First-principles data

Compound	Symmetry	Theory	Remark	Magnetic moment per atom [μB per atom]
orthorhombic Li2Mg2Te3	Cmcm	r²SCAN	-	0.00
Cu2GeSe3	Cc	HSE06	-	0.00
trigonal La5Sm3O12	P3m1	HSE06	4f moments left out	0.00
CuGa3O5	P21/m	r²SCAN+U+rVV10	-	0.00
orthorhombic VS	Pmmn	r²SCAN+rVV10	-	0.00
Y2ScSi2	P4/mbm	r²SCAN	-	0.12
LiTi16Ta5C14O9	P31m	r²SCAN	-	0.00
Heusler HoPd2Pb	-	r²SCAN	4f moments left out	0.00
monoclinic W2CoIr3	P2_1/m	r²SCAN	-	0.00
tetragonal CsPt2Ge2	I4/mmm	r²SCAN	-	0.00
trigonal Na2Ti15N18	P-31m	r²SCAN	-	0.00
triclinic Bi4Ge5RuO18	P1	r²SCANh	-	0.00
CaZn3O4	Pmn21	HSE06	-	0.00
monoclinic Hf2ZrNi2	C2/m	r²SCAN	-	0.00
monoclinic Sr9Ge2S8	P2	r²SCAN	-	0.00
cubic Ba2HfSnO6	Fm-3m	r²SCAN+rVV10	-	0.00